rev-vdW-DF2 predicts that the band of the O-H stretch of OH bonded to Hf and Si (one mode per cell) at the reacting site before the step Hf-O-H* + GaMe3 → Hf-O-GaMe2* + CH4 (earlier: HfCl4 binds at O-H and loses Cl as HCl, then H2O replaces the grafted group's Cl with OH, releasing HCl (three times)) on α-cristobalite SiO2(101) surface with 4.9 single silanol groups per nm² (in-plane cell area of 1.6 nm²) has a mean length of the stretching bonds of 0.979 Å.